Computed values

α-Al₂O₃ (R3̄c, No. 167), chlorine-zinc pair (Cl_{O}–Zn_{Al}), in its lowest form at each charge | r2SCAN meta-GGA (remark: the supercell may bias an open shell's anisotropy; not checked against measurements) | slope of the formation energy with tensile biaxial strain in the (001) plane (charge +1, Fermi level at the valence band top): -353 meV/% | slope of the formation energy with tensile strain under uniaxial stress along [100] (charge +1, Fermi level at the valence band top, minimum over orientations): -134 meV/% | slope of the formation energy with tensile strain under uniaxial stress along [100] (charge +1, Fermi level at the valence band top, maximum over orientations): -109 meV/%